Simulation summary

Q: What does LAK on r2SCAN geometries give for an O atom (bonded to 2 In and 2 Zn; 3.88 Å from the defect) at an O vacancy (charge +2; the missing O was bonded to 1 In, 1 Ga and 1 Zn; nearest metals Ga at 2.3 Å, In at 2.5 Å, Zn at 2.7 Å, Ga at 2.7 Å and Ga at 3.2 Å) in a-InGaZnO<sub>4</sub> (remark: such values missed their lab check; a learned potential made the glass)?
A: The quadrupole coupling C_Q of ¹⁷O is -1.59 MHz.